Relaxed structures from a DFT study of interstitial C at the coincidence interface of C54 TiSi2(001) with N-terminated wurtzite AlN(000-1)

They can include metastable forms and reference structures, such as a clean host or a free molecule. Learned potentials proposed many of the starting structures, and made any amorphous part.

A periodic cell (Al36CN36Si54Ti27), relaxed in r2SCAN with the first 30 atoms held:
154
Lattice="9.5153 0 0 4.7153 8.2648 0 1.3035 1.5472 25.1302" pbc="T T T"
N 5.257 5.02 20.749
N 11.582 5.033 20.733
N 3.676 2.253 20.753
N 8.428 5.037 20.828
N 9.986 7.765 20.846
N 6.824 7.767 20.883
N 6.841 2.275 20.965
N 10.032 2.282 20.958
N 13.161 7.754 20.977
Al 5.184 3.232 21.401
Al 11.701 3.245 21.384
Al 13.188 5.826 21.388
Al 6.824 5.908 21.403
Al 10.04 5.924 21.361
Al 8.422 8.72 21.412
Al 8.44 3.239 21.493
Al 11.546 8.679 21.51
Al 14.779 8.69 21.547
Si 3.765 4.089 23.588
Si 6.241 5.48 23.874
Si 10.752 5.456 23.879
Si 8.463 9.466 23.87
Ti 6.246 2.646 23.952
Ti 10.914 2.659 24.007
Si 8.569 3.918 23.984
Ti 8.534 6.824 24.014
Ti 13.298 6.858 23.999
Si 6.066 8.249 24.015
Si 11.073 8.272 23.987
Si 13.356 9.537 24.123
Ti 10.83 3.179 0.841
Si 3.633 1.789 0.887
Ti 6.063 3.188 0.947
Si 3.722 4.578 0.941
Ti 8.414 7.311 0.937
Si 1.385 0.448 0.951
Si 6.088 0.439 0.99
Si 8.435 1.786 0.997
Si 8.483 4.577 0.959
Si 6.003 5.927 0.978
Si 10.78 5.916 0.985
Ti 13.187 7.309 1.087
Si 3.724 0.465 3.071
Si 8.475 0.463 3.138
Si 1.267 1.805 3.067
Si 6.027 1.794 3.092
Ti 3.683 3.17 3.072
Ti 8.429 3.193 3.109
Si 10.847 4.54 3.065
Si 6.082 4.576 3.104
Si 3.638 5.88 3.133
Si 8.385 5.93 3.091
Ti 6.029 7.323 3.102
Ti 10.8 7.306 3.106
Ti 2.499 1.127 5.229
Ti 7.246 1.131 5.226
Si 4.905 2.524 5.208
Si 9.665 2.495 5.225
Si 2.438 3.833 5.203
Si 7.2 3.867 5.232
Ti 9.612 5.229 5.206
Si 7.255 6.639 5.223
Si 12.009 6.637 5.217
Si 4.809 7.99 5.236
Si 9.56 7.985 5.197
Ti 4.851 5.238 5.25
Ti 4.799 1.114 7.312
Ti 12.046 5.235 7.321
Si 9.594 6.634 7.314
Si 11.959 7.986 7.327
Ti 9.617 1.097 7.386
Si 2.512 2.541 7.403
Si 7.237 2.509 7.363
Si 4.805 3.817 7.381
Si 9.598 3.854 7.364
Ti 7.215 5.269 7.383
Si 4.883 6.674 7.37
Si 7.153 7.963 7.357
Si 10.813 5.856 9.303
Si 10.722 8.749 9.317
Si 3.511 1.603 9.543
Si 8.301 1.762 9.459
Ti 6.103 3.307 9.536
Si 8.527 4.601 9.473
Si 3.853 4.773 9.549
Ti 8.383 7.277 9.541
Ti 10.69 3.08 9.574
Si 6.027 6.044 9.561
Ti 13.153 7.355 9.558
Si 6.017 8.606 9.568
C 3.779 3.172 10.68
Ti 8.346 3.157 11.549
Ti 9.915 5.843 11.539
Ti 11.685 8.839 11.539
Si 9.565 0.832 11.568
Si 7.319 5.576 11.566
Si 12.532 6.126 11.722
Si 9.096 8.505 11.7
Si 5.356 2.578 11.792
Si 11.71 3.736 11.753
N 6.813 5.928 13.36
N 5.284 8.723 13.356
N 8.442 8.672 13.443
N 5.245 3.148 13.489
N 2.165 3.217 13.481
N 3.667 5.982 13.459
N 8.46 3.178 13.605
N 10.008 5.915 13.658
N 11.646 8.691 13.653
Al 6.837 7.763 13.919
Al 10.047 2.274 14.014
Al 5.244 5.025 13.957
Al 8.427 5.003 14.033
Al 13.228 7.814 14.048
Al 3.681 2.223 14.068
Al 6.912 2.233 14.091
Al 11.6 5.062 14.105
Al 10.074 7.749 14.059
N 3.688 2.248 15.942
N 10.058 2.253 15.921
N 5.259 5.014 15.874
N 6.829 7.772 15.855
N 13.223 7.78 15.947
N 6.862 2.271 15.978
N 8.404 5.017 15.951
N 11.628 5.015 15.98
N 10.011 7.785 15.966
Al 2.102 3.173 16.503
Al 5.284 3.182 16.485
Al 8.452 3.182 16.496
Al 6.838 5.947 16.467
Al 9.998 5.944 16.46
Al 3.698 5.955 16.49
Al 5.27 8.696 16.517
Al 8.413 8.666 16.483
Al 11.608 8.695 16.5
N 5.283 3.181 18.374
N 8.453 3.174 18.421
N 11.604 3.174 18.383
N 10.005 5.945 18.36
N 6.841 5.955 18.363
N 13.199 5.96 18.376
N 8.404 8.678 18.376
N 11.605 8.697 18.43
N 14.764 8.701 18.432
Al 3.688 2.254 18.895
Al 5.265 5.024 18.897
Al 8.43 5.027 18.924
Al 11.598 5.029 18.868
Al 10.002 7.77 18.936
Al 6.862 2.267 18.994
Al 10.037 2.268 19.012
Al 6.831 7.772 18.98
Al 13.182 7.773 19.015

A periodic cell (Al36CN36Si54Ti27), relaxed in r2SCAN with the first 30 atoms held:
154
Lattice="9.5153 0 0 4.7153 8.2648 0 1.3035 1.5472 25.1302" pbc="T T T"
N 5.257 5.02 20.749
N 11.582 5.033 20.733
N 3.676 2.253 20.753
N 8.428 5.037 20.828
N 9.986 7.765 20.846
N 6.824 7.767 20.883
N 6.841 2.275 20.965
N 10.032 2.282 20.958
N 13.161 7.754 20.977
Al 5.184 3.232 21.401
Al 11.701 3.245 21.384
Al 13.188 5.826 21.388
Al 6.824 5.908 21.403
Al 10.04 5.924 21.361
Al 8.422 8.72 21.412
Al 8.44 3.239 21.493
Al 11.546 8.679 21.51
Al 14.779 8.69 21.547
Si 3.765 4.089 23.588
Si 6.241 5.48 23.874
Si 10.752 5.456 23.879
Si 8.463 9.466 23.87
Ti 6.246 2.646 23.952
Ti 10.914 2.659 24.007
Si 8.569 3.918 23.984
Ti 8.534 6.824 24.014
Ti 13.298 6.858 23.999
Si 6.066 8.249 24.015
Si 11.073 8.272 23.987
Si 13.356 9.537 24.123
Ti 10.846 3.202 0.84
Si 1.399 0.471 0.947
Si 3.649 1.813 0.885
Ti 6.08 3.212 0.943
Si 3.74 4.603 0.937
Ti 8.429 7.334 0.935
Si 6.102 0.462 0.988
Si 8.451 1.811 0.997
Si 8.498 4.602 0.958
Si 10.796 5.94 0.987
Si 6.017 5.952 0.977
Ti 13.203 7.335 1.085
Si 3.754 0.493 3.061
Si 8.505 0.49 3.139
Si 1.296 1.834 3.061
Si 6.058 1.821 3.087
Ti 3.708 3.2 3.065
Ti 8.457 3.221 3.107
Si 6.113 4.605 3.097
Si 10.874 4.57 3.068
Si 3.659 5.911 3.13
Si 8.413 5.96 3.098
Ti 10.828 7.334 3.105
Ti 6.06 7.351 3.099
Ti 2.535 1.161 5.212
Ti 7.283 1.174 5.229
Si 9.701 2.535 5.216
Si 4.943 2.574 5.186
Si 2.491 3.878 5.207
Si 7.241 3.917 5.228
Ti 4.894 5.288 5.235
Ti 9.656 5.285 5.216
Si 7.296 6.687 5.232
Si 12.057 6.694 5.218
Si 4.852 8.031 5.24
Si 9.593 8.031 5.19
Ti 4.823 1.188 7.285
Si 9.644 3.895 7.349
Ti 12.095 5.281 7.31
Si 9.622 6.713 7.332
Ti 9.686 1.147 7.382
Si 2.572 2.578 7.373
Si 7.29 2.554 7.367
Si 4.87 3.863 7.352
Ti 7.279 5.31 7.388
Si 4.939 6.697 7.358
Si 7.206 8.026 7.384
Si 12.007 8.05 7.354
Si 5.96 0.714 9.313
Si 10.871 5.902 9.326
Si 8.338 1.76 9.47
Ti 10.744 3.1 9.544
Si 3.819 4.498 9.492
Si 8.595 4.642 9.476
Ti 6.194 3.36 9.577
Si 6.063 6.095 9.558
Ti 13.191 7.324 9.551
Ti 8.468 7.358 9.58
Si 6.106 8.633 9.563
Si 3.596 1.936 9.662
C 11.6 6.792 10.852
Si 7.296 5.537 11.541
Ti 11.697 8.809 11.51
Si 9.583 0.81 11.561
Ti 8.461 3.189 11.557
Ti 9.943 5.73 11.581
Si 12.745 5.58 11.685
Si 8.971 8.775 11.686
Si 5.347 2.641 11.762
Si 11.469 3.575 11.821
N 3.662 5.899 13.425
N 6.806 5.902 13.355
N 5.258 8.68 13.368
N 8.419 8.684 13.449
N 5.251 3.118 13.527
N 8.43 3.145 13.619
N 2.08 3.15 13.582
N 9.982 5.944 13.636
N 11.617 8.651 13.59
Al 6.821 7.739 13.916
Al 5.257 4.983 13.977
Al 8.41 4.982 14.03
Al 13.201 7.754 14.009
Al 3.659 2.226 14.076
Al 6.884 2.202 14.094
Al 9.995 2.216 14.066
Al 11.553 5.019 14.09
Al 10.031 7.76 14.076
N 5.251 4.997 15.885
N 8.396 4.999 15.948
N 13.198 7.746 15.917
N 6.818 7.753 15.855
N 3.672 2.237 15.956
N 6.849 2.236 15.981
N 10.023 2.218 15.959
N 11.604 5.003 15.97
N 9.994 7.778 15.969
Al 2.079 3.155 16.498
Al 5.272 3.159 16.488
Al 8.431 3.161 16.505
Al 3.679 5.93 16.488
Al 6.831 5.932 16.471
Al 9.984 5.932 16.466
Al 5.247 8.661 16.518
Al 8.394 8.66 16.491
Al 11.598 8.671 16.511
N 5.277 3.17 18.377
N 8.44 3.166 18.427
N 11.593 3.165 18.382
N 6.835 5.946 18.364
N 9.997 5.937 18.361
N 13.19 5.948 18.373
N 8.395 8.668 18.381
N 11.6 8.682 18.433
N 14.751 8.681 18.432
Al 3.678 2.248 18.894
Al 5.259 5.014 18.896
Al 8.423 5.018 18.928
Al 11.589 5.019 18.87
Al 9.993 7.762 18.94
Al 6.854 2.257 18.999
Al 10.027 2.256 19.008
Al 6.823 7.762 18.983
Al 13.175 7.758 19.022

A periodic cell (Al36CN36Si54Ti27), relaxed in r2SCAN with the first 30 atoms held:
154
Lattice="9.5153 0 0 4.7153 8.2648 0 1.3035 1.5472 25.1302" pbc="T T T"
N 5.257 5.02 20.749
N 11.582 5.033 20.733
N 3.676 2.253 20.753
N 8.428 5.037 20.828
N 9.986 7.765 20.846
N 6.824 7.767 20.883
N 6.841 2.275 20.965
N 10.032 2.282 20.958
N 13.161 7.754 20.977
Al 5.184 3.232 21.401
Al 11.701 3.245 21.384
Al 13.188 5.826 21.388
Al 6.824 5.908 21.403
Al 10.04 5.924 21.361
Al 8.422 8.72 21.412
Al 8.44 3.239 21.493
Al 11.546 8.679 21.51
Al 14.779 8.69 21.547
Si 3.765 4.089 23.588
Si 6.241 5.48 23.874
Si 10.752 5.456 23.879
Si 8.463 9.466 23.87
Ti 6.246 2.646 23.952
Ti 10.914 2.659 24.007
Si 8.569 3.918 23.984
Ti 8.534 6.824 24.014
Ti 13.298 6.858 23.999
Si 6.066 8.249 24.015
Si 11.073 8.272 23.987
Si 13.356 9.537 24.123
Ti 10.819 3.17 0.836
Si 3.619 1.78 0.877
Ti 6.052 3.179 0.942
Si 3.712 4.571 0.935
Ti 8.403 7.301 0.933
Si 1.373 0.439 0.952
Si 6.078 0.43 0.988
Si 8.424 1.777 0.996
Si 8.47 4.568 0.959
Si 5.991 5.919 0.976
Si 10.772 5.91 0.979
Ti 13.178 7.304 1.082
Si 3.699 0.454 3.062
Si 8.439 0.45 3.142
Si 1.236 1.798 3.057
Si 5.996 1.784 3.089
Ti 3.657 3.156 3.057
Ti 8.396 3.185 3.106
Si 10.819 4.53 3.052
Si 6.056 4.564 3.1
Si 3.604 5.87 3.115
Si 8.351 5.921 3.092
Ti 5.998 7.314 3.104
Ti 10.762 7.297 3.096
Ti 2.456 1.095 5.205
Ti 7.208 1.128 5.229
Si 4.867 2.506 5.205
Si 9.619 2.48 5.216
Si 2.409 3.798 5.178
Si 7.162 3.858 5.241
Ti 4.815 5.232 5.224
Ti 9.586 5.221 5.191
Si 7.226 6.624 5.234
Si 11.979 6.643 5.187
Si 4.767 7.975 5.246
Si 9.523 7.981 5.197
Ti 11.956 5.217 7.239
Ti 4.768 1.103 7.339
Si 9.551 3.844 7.349
Si 9.516 6.624 7.297
Si 11.919 7.979 7.322
Ti 9.58 1.104 7.382
Si 2.477 2.491 7.354
Si 7.179 2.489 7.39
Si 4.754 3.838 7.352
Ti 7.139 5.254 7.416
Si 4.824 6.633 7.38
Si 7.109 7.972 7.375
Si 10.773 5.879 9.238
Si 3.48 4.308 9.376
Si 10.707 8.685 9.366
Si 8.273 1.747 9.481
Ti 6.019 3.341 9.548
Si 8.503 4.601 9.473
Ti 13.097 7.272 9.538
Si 5.995 8.62 9.55
Ti 10.686 3.062 9.574
Si 5.989 6.071 9.626
Ti 8.332 7.295 9.553
Si 3.623 1.791 9.69
C 4.454 5.408 10.507
Ti 9.994 5.919 11.527
Si 9.607 0.835 11.591
Ti 8.389 3.182 11.598
Si 7.436 5.625 11.598
Ti 11.768 8.798 11.569
Si 9.136 8.619 11.707
Si 5.563 2.549 11.801
Si 11.353 3.744 11.81
Si 12.748 5.919 11.791
N 6.86 5.938 13.367
N 5.317 8.724 13.376
N 8.473 8.705 13.447
N 5.279 3.145 13.496
N 2.129 3.224 13.528
N 3.712 5.951 13.527
N 8.483 3.183 13.636
N 10.045 5.963 13.677
N 11.694 8.66 13.68
Al 6.878 7.777 13.929
Al 3.692 2.256 14.048
Al 5.302 5.005 13.971
Al 8.48 5.019 14.041
Al 6.934 2.215 14.087
Al 10.055 2.265 14.065
Al 11.607 5.066 14.132
Al 10.097 7.776 14.08
Al 13.266 7.793 14.074
N 3.7 2.262 15.937
N 5.293 5.012 15.889
N 6.853 7.776 15.864
N 10.066 2.247 15.957
N 6.882 2.267 15.983
N 8.431 5.023 15.96
N 11.644 5.022 16.004
N 10.028 7.801 15.986
N 13.251 7.775 15.969
Al 2.116 3.177 16.51
Al 5.303 3.178 16.484
Al 8.463 3.185 16.503
Al 3.723 5.949 16.499
Al 6.864 5.95 16.474
Al 10.017 5.957 16.471
Al 5.291 8.691 16.536
Al 8.43 8.683 16.487
Al 11.632 8.696 16.507
N 5.293 3.18 18.378
N 8.46 3.177 18.429
N 11.614 3.175 18.39
N 6.854 5.958 18.369
N 10.015 5.95 18.369
N 13.212 5.959 18.385
N 8.413 8.684 18.381
N 11.619 8.698 18.439
N 14.776 8.7 18.446
Al 3.696 2.258 18.896
Al 5.277 5.023 18.896
Al 8.441 5.03 18.925
Al 11.607 5.031 18.867
Al 10.011 7.775 18.935
Al 6.87 2.268 18.994
Al 10.045 2.27 19.011
Al 6.843 7.774 18.983
Al 13.193 7.771 19.017

A periodic cell (Al36CN36Si54Ti27), relaxed in r2SCAN with the first 30 atoms held:
154
Lattice="9.5153 0 0 4.7153 8.2648 0 1.3035 1.5472 25.1302" pbc="T T T"
N 5.257 5.02 20.749
N 11.582 5.033 20.733
N 3.676 2.253 20.753
N 8.428 5.037 20.828
N 9.986 7.765 20.846
N 6.824 7.767 20.883
N 6.841 2.275 20.965
N 10.032 2.282 20.958
N 13.161 7.754 20.977
Al 5.184 3.232 21.401
Al 11.701 3.245 21.384
Al 13.188 5.826 21.388
Al 6.824 5.908 21.403
Al 10.04 5.924 21.361
Al 8.422 8.72 21.412
Al 8.44 3.239 21.493
Al 11.546 8.679 21.51
Al 14.779 8.69 21.547
Si 3.765 4.089 23.588
Si 6.241 5.48 23.874
Si 10.752 5.456 23.879
Si 8.463 9.466 23.87
Ti 6.246 2.646 23.952
Ti 10.914 2.659 24.007
Si 8.569 3.918 23.984
Ti 8.534 6.824 24.014
Ti 13.298 6.858 23.999
Si 6.066 8.249 24.015
Si 11.073 8.272 23.987
Si 13.356 9.537 24.123
Ti 10.85 3.193 0.834
Si 1.405 0.462 0.945
Si 3.653 1.804 0.882
Ti 6.084 3.205 0.942
Si 3.743 4.595 0.931
Ti 8.432 7.324 0.93
Si 6.102 0.455 0.983
Si 8.456 1.803 0.996
Si 8.501 4.593 0.955
Si 6.023 5.945 0.98
Si 10.797 5.931 0.983
Ti 13.207 7.327 1.084
Si 3.779 0.481 3.048
Si 8.534 0.479 3.138
Si 1.316 1.825 3.058
Si 6.08 1.812 3.079
Ti 3.732 3.191 3.056
Ti 8.483 3.21 3.104
Si 6.136 4.591 3.095
Si 10.899 4.555 3.058
Si 3.689 5.898 3.127
Si 8.441 5.949 3.092
Ti 6.081 7.341 3.102
Ti 10.859 7.322 3.095
Ti 2.564 1.139 5.195
Ti 7.302 1.152 5.211
Si 9.73 2.513 5.228
Si 4.964 2.574 5.182
Si 2.506 3.87 5.195
Si 7.273 3.892 5.224
Ti 9.679 5.247 5.204
Ti 4.921 5.278 5.231
Si 7.325 6.665 5.23
Si 12.073 6.652 5.216
Si 4.871 8.016 5.247
Si 9.617 7.99 5.165
Ti 4.928 1.147 7.226
Si 2.601 2.53 7.337
Si 9.683 6.656 7.306
Si 12.081 8.009 7.307
Ti 9.736 1.124 7.418
Si 7.331 2.529 7.354
Si 4.895 3.877 7.35
Si 9.7 3.89 7.376
Ti 7.294 5.275 7.373
Ti 12.116 5.264 7.352
Si 4.965 6.675 7.385
Si 7.249 8.009 7.369
Si 10.82 8.767 9.233
Si 3.876 2.062 9.341
Si 10.877 5.937 9.364
Si 8.367 1.78 9.476
Ti 10.844 3.066 9.545
Si 8.593 4.62 9.473
Si 6.091 6.041 9.531
Ti 8.499 7.37 9.532
Ti 6.179 3.342 9.551
Ti 13.25 7.35 9.565
Si 6.081 8.586 9.648
Si 3.741 4.56 9.761
C 2.933 0.952 10.487
Ti 11.621 8.774 11.506
Si 9.461 0.772 11.621
Ti 8.446 3.178 11.593
Si 7.277 5.536 11.578
Ti 9.828 5.822 11.562
Si 12.495 6.012 11.715
Si 5.534 2.631 11.806
Si 11.362 3.793 11.797
Si 8.886 8.774 11.778
N 6.76 5.917 13.364
N 5.223 8.693 13.388
N 2.088 3.22 13.507
N 5.231 3.154 13.521
N 13.126 5.945 13.459
N 8.389 8.695 13.51
N 8.424 3.163 13.639
N 11.571 8.649 13.647
N 9.929 5.964 13.686
Al 6.782 7.751 13.946
Al 10.005 2.25 14.046
Al 5.199 5.015 13.972
Al 8.379 4.999 14.048
Al 13.158 7.778 14.048
Al 6.872 2.203 14.087
Al 3.639 2.268 14.067
Al 11.52 5.071 14.104
Al 10.002 7.763 14.121
N 10.023 2.24 15.945
N 3.651 2.261 15.948
N 5.224 5.015 15.889
N 6.793 7.765 15.873
N 6.833 2.254 15.983
N 8.365 5.01 15.966
N 11.582 5.019 15.986
N 9.97 7.793 16.009
N 13.18 7.77 15.95
Al 5.258 3.178 16.484
Al 8.417 3.172 16.499
Al 11.582 3.176 16.507
Al 6.804 5.942 16.48
Al 9.959 5.943 16.473
Al 13.174 5.947 16.496
Al 5.231 8.683 16.526
Al 8.372 8.68 16.496
Al 11.577 8.69 16.519
N 5.266 3.179 18.377
N 8.433 3.171 18.427
N 11.584 3.174 18.389
N 9.984 5.943 18.37
N 6.822 5.954 18.373
N 13.178 5.957 18.382
N 8.38 8.682 18.386
N 11.588 8.694 18.443
N 14.741 8.695 18.439
Al 3.67 2.257 18.896
Al 5.247 5.021 18.896
Al 8.412 5.024 18.925
Al 11.578 5.028 18.87
Al 9.982 7.77 18.935
Al 6.845 2.265 18.996
Al 10.019 2.266 19.01
Al 6.812 7.771 18.983
Al 13.165 7.768 19.019

A periodic cell (Al36CN36Si54Ti27), relaxed in r2SCAN with the first 30 atoms held:
154
Lattice="9.5153 0 0 4.7153 8.2648 0 1.3035 1.5472 25.1302" pbc="T T T"
N 5.257 5.02 20.749
N 11.582 5.033 20.733
N 3.676 2.253 20.753
N 8.428 5.037 20.828
N 9.986 7.765 20.846
N 6.824 7.767 20.883
N 6.841 2.275 20.965
N 10.032 2.282 20.958
N 13.161 7.754 20.977
Al 5.184 3.232 21.401
Al 11.701 3.245 21.384
Al 13.188 5.826 21.388
Al 6.824 5.908 21.403
Al 10.04 5.924 21.361
Al 8.422 8.72 21.412
Al 8.44 3.239 21.493
Al 11.546 8.679 21.51
Al 14.779 8.69 21.547
Si 3.765 4.089 23.588
Si 6.241 5.48 23.874
Si 10.752 5.456 23.879
Si 8.463 9.466 23.87
Ti 6.246 2.646 23.952
Ti 10.914 2.659 24.007
Si 8.569 3.918 23.984
Ti 8.534 6.824 24.014
Ti 13.298 6.858 23.999
Si 6.066 8.249 24.015
Si 11.073 8.272 23.987
Si 13.356 9.537 24.123
Ti 10.813 3.148 0.839
Si 3.617 1.757 0.881
Ti 6.045 3.154 0.946
Si 3.706 4.545 0.939
Ti 8.396 7.277 0.933
Si 1.369 0.416 0.95
Si 6.072 0.405 0.99
Si 8.419 1.752 0.997
Si 8.464 4.543 0.959
Si 5.986 5.891 0.977
Si 10.764 5.886 0.981
Ti 13.172 7.276 1.086
Si 3.702 0.422 3.063
Si 8.454 0.42 3.145
Si 1.241 1.767 3.058
Si 6.001 1.754 3.089
Ti 3.66 3.127 3.065
Ti 8.405 3.154 3.108
Si 6.058 4.533 3.104
Si 10.827 4.5 3.06
Si 3.613 5.837 3.127
Si 8.36 5.893 3.087
Ti 6.003 7.284 3.101
Ti 10.777 7.263 3.106
Ti 2.457 1.054 5.206
Ti 7.205 1.062 5.221
Si 9.621 2.42 5.227
Si 4.866 2.462 5.216
Si 2.405 3.762 5.197
Si 7.164 3.801 5.236
Ti 4.818 5.18 5.241
Ti 9.576 5.158 5.192
Si 7.216 6.573 5.223
Si 11.975 6.559 5.22
Si 4.772 7.921 5.247
Si 9.522 7.926 5.19
Ti 4.786 1.024 7.315
Ti 12.011 5.145 7.326
Si 9.558 6.548 7.286
Si 7.113 7.917 7.341
Si 11.951 7.905 7.313
Ti 9.585 1.036 7.403
Si 7.208 2.427 7.358
Si 2.487 2.465 7.37
Si 4.733 3.74 7.36
Si 9.565 3.783 7.359
Ti 7.164 5.196 7.389
Si 4.819 6.581 7.402
Si 10.765 5.742 9.298
Si 10.663 8.45 9.318
Si 8.275 1.725 9.47
Ti 5.965 3.114 9.491
Si 8.461 4.519 9.463
Ti 8.307 7.178 9.452
Si 3.624 1.67 9.611
Ti 10.681 2.982 9.579
Si 5.933 5.971 9.599
Ti 13.056 7.284 9.584
Si 6.007 8.5 9.582
Si 3.707 4.501 9.69
C 5.086 1.734 10.994
Ti 9.851 5.925 11.513
Ti 6.924 0.747 11.584
Si 9.58 0.819 11.557
Ti 8.441 3.171 11.591
Si 7.248 5.537 11.615
Si 12.557 5.955 11.702
Si 8.983 8.433 11.651
Si 11.429 3.786 11.755
Si 5.904 3.092 11.946
N 3.652 5.986 13.45
N 6.817 5.972 13.395
N 5.279 8.736 13.361
N 8.445 8.746 13.385
N 2.15 3.256 13.482
N 5.304 3.268 13.595
N 11.645 8.729 13.625
N 8.538 3.218 13.681
N 9.992 5.987 13.67
Al 6.849 7.812 13.922
Al 3.714 2.303 14.002
Al 5.243 5.108 14.036
Al 10.063 7.804 14.048
Al 13.217 7.826 14.03
Al 6.98 2.278 14.114
Al 10.084 2.284 14.051
Al 8.448 5.04 14.062
Al 11.571 5.093 14.1
N 3.704 2.286 15.903
N 5.263 5.07 15.927
N 6.845 7.808 15.854
N 13.222 7.803 15.935
N 6.886 2.291 15.996
N 10.08 2.264 15.951
N 11.627 5.046 15.981
N 8.411 5.051 15.975
N 10.016 7.831 15.96
Al 2.122 3.198 16.497
Al 5.298 3.21 16.474
Al 8.474 3.207 16.5
Al 6.853 5.986 16.487
Al 10.003 5.983 16.46
Al 13.204 5.987 16.508
Al 5.276 8.712 16.522
Al 8.423 8.715 16.478
Al 11.615 8.722 16.51
N 5.289 3.196 18.37
N 8.462 3.191 18.427
N 11.616 3.191 18.381
N 6.848 5.977 18.377
N 10.011 5.968 18.361
N 13.197 5.98 18.388
N 8.408 8.7 18.372
N 11.611 8.711 18.436
N 14.766 8.71 18.436
Al 3.695 2.272 18.896
Al 5.268 5.039 18.893
Al 8.437 5.043 18.924
Al 11.599 5.044 18.869
Al 10.005 7.788 18.937
Al 6.868 2.283 18.99
Al 10.045 2.281 19.007
Al 6.837 7.79 18.984
Al 13.185 7.787 19.023

A periodic cell (Al36CN36Si54Ti27), relaxed in r2SCAN with the first 30 atoms held:
154
Lattice="9.5153 0 0 4.7153 8.2648 0 1.3035 1.5472 25.1302" pbc="T T T"
N 5.257 5.02 20.749
N 11.582 5.033 20.733
N 3.676 2.253 20.753
N 8.428 5.037 20.828
N 9.986 7.765 20.846
N 6.824 7.767 20.883
N 6.841 2.275 20.965
N 10.032 2.282 20.958
N 13.161 7.754 20.977
Al 5.184 3.232 21.401
Al 11.701 3.245 21.384
Al 13.188 5.826 21.388
Al 6.824 5.908 21.403
Al 10.04 5.924 21.361
Al 8.422 8.72 21.412
Al 8.44 3.239 21.493
Al 11.546 8.679 21.51
Al 14.779 8.69 21.547
Si 3.765 4.089 23.588
Si 6.241 5.48 23.874
Si 10.752 5.456 23.879
Si 8.463 9.466 23.87
Ti 6.246 2.646 23.952
Ti 10.914 2.659 24.007
Si 8.569 3.918 23.984
Ti 8.534 6.824 24.014
Ti 13.298 6.858 23.999
Si 6.066 8.249 24.015
Si 11.073 8.272 23.987
Si 13.356 9.537 24.123
Ti 10.858 3.22 0.836
Si 1.411 0.49 0.945
Si 3.66 1.832 0.886
Ti 6.093 3.232 0.944
Si 3.75 4.62 0.935
Ti 8.44 7.355 0.932
Si 6.113 0.484 0.985
Si 8.463 1.831 0.996
Si 8.51 4.621 0.955
Si 6.031 5.971 0.978
Si 10.807 5.961 0.986
Ti 13.216 7.354 1.084
Si 3.775 0.519 3.056
Si 8.528 0.512 3.133
Si 6.074 1.847 3.087
Si 1.317 1.859 3.059
Ti 3.732 3.223 3.064
Ti 8.479 3.245 3.105
Si 6.135 4.627 3.096
Si 10.9 4.589 3.057
Si 3.689 5.935 3.128
Si 8.431 5.985 3.092
Ti 6.08 7.375 3.099
Ti 10.849 7.36 3.104
Ti 2.565 1.198 5.205
Ti 7.318 1.221 5.211
Si 4.972 2.617 5.2
Si 9.733 2.575 5.222
Si 2.514 3.918 5.205
Si 7.278 3.957 5.234
Ti 4.928 5.326 5.233
Ti 9.688 5.318 5.192
Si 7.329 6.727 5.227
Si 12.08 6.716 5.208
Si 4.883 8.073 5.237
Si 9.626 8.082 5.196
Ti 4.884 1.23 7.31
Si 2.64 2.626 7.34
Si 9.679 3.959 7.337
Ti 12.102 5.346 7.322
Si 9.652 6.739 7.29
Si 12.051 8.092 7.296
Ti 9.722 1.189 7.393
Si 7.328 2.598 7.366
Si 4.893 3.91 7.372
Ti 7.3 5.35 7.394
Si 4.971 6.734 7.353
Si 7.265 8.074 7.383
Si 6.127 0.654 9.286
Si 10.924 6.214 9.299
Si 8.434 1.871 9.471
Ti 10.941 3.315 9.475
Si 8.607 4.654 9.46
Ti 13.293 7.468 9.463
Si 3.672 1.887 9.637
Ti 6.203 3.413 9.569
Si 3.751 4.707 9.632
Si 6.092 6.156 9.563
Ti 8.54 7.369 9.564
Si 6.154 8.688 9.618
C 11.795 4.625 11.02
Si 7.314 5.564 11.546
Ti 11.75 8.738 11.496
Si 9.654 0.852 11.639
Ti 8.441 3.199 11.602
Ti 9.941 5.628 11.557
Si 12.634 6.191 11.649
Si 9.062 8.7 11.679
Si 5.482 2.567 11.756
Si 10.944 3.273 11.95
N 6.798 5.898 13.349
N 3.624 5.892 13.394
N 5.244 8.653 13.415
N 8.433 8.652 13.425
N 5.209 3.101 13.481
N 2.039 3.103 13.608
N 9.992 5.889 13.623
N 11.622 8.624 13.642
N 8.368 3.129 13.699
Al 5.228 4.97 13.93
Al 6.825 7.725 13.926
Al 8.401 4.96 14.038
Al 3.644 2.194 14.057
Al 6.842 2.17 14.099
Al 9.924 2.191 14.132
Al 11.567 4.986 14.094
Al 10.047 7.712 14.063
Al 13.184 7.729 14.054
N 3.658 2.218 15.942
N 5.237 4.983 15.859
N 6.813 7.742 15.86
N 13.194 7.726 15.949
N 6.816 2.219 15.995
N 9.999 2.198 16.003
N 8.385 4.993 15.959
N 11.602 4.98 15.971
N 9.983 7.75 15.965
Al 2.067 3.133 16.502
Al 5.252 3.15 16.484
Al 8.4 3.151 16.506
Al 3.675 5.909 16.494
Al 6.818 5.918 16.465
Al 9.977 5.913 16.469
Al 5.241 8.641 16.54
Al 8.392 8.643 16.489
Al 11.582 8.654 16.509
N 5.264 3.166 18.376
N 8.427 3.159 18.431
N 11.588 3.155 18.386
N 6.826 5.938 18.362
N 9.993 5.926 18.364
N 13.184 5.935 18.377
N 8.391 8.661 18.381
N 11.592 8.673 18.436
N 14.747 8.669 18.447
Al 3.672 2.24 18.895
Al 5.253 5.006 18.898
Al 8.416 5.011 18.925
Al 11.584 5.008 18.871
Al 9.989 7.753 18.94
Al 6.843 2.249 18.994
Al 10.018 2.25 19.005
Al 13.167 7.749 19.021
Al 6.82 7.753 18.984
